With DFT (PBE), we obtain for AlB4N3As2 (Cm) a calculated band gap of 0.0 eV.
In experiments on HfO2 (phase not stated), the band gap is 6.0 eV (gate oxide). Calculations on HfO$_{2}$ (C2/m) with DFT-LDA yield a calculated band gap of 4.9 eV.